## CaNiCuSi2 [I-4m2, no. 119]
hybrid DFT (HSE06) results
N(E) within ~0.2 eV of E_F: 0.361 states/eV per atom
Hill shear modulus: 58.19 GPa
modulus of elasticity (Hill average): 147.4 GPa
elastic stiffness coefficient c11: 191.8 GPa
elastic stiffness coefficient c12: 45.07 GPa
elastic stiffness coefficient c13: 74.24 GPa

## HfPd3Au2 [Cmmm, no. 65]
DFT (r2SCAN) results
N(E) within ~0.2 eV of E_F: 0.312 states/eV per atom

## V5Ru [Cmmm, no. 65]
DFT (LDA) results
N(E) within ~0.2 eV of E_F: 0.965 states/eV per atom

## AgCuPS4 [I-4], -3% biaxial strain in the (001) plane
DFT (r2SCAN) results
N(E) within ~0.2 eV of E_F: 0.811 states/eV per atom
energy relative to the unstrained structure: 4.583 meV/atom
average in-plane stress (tensile positive): -0.920 GPa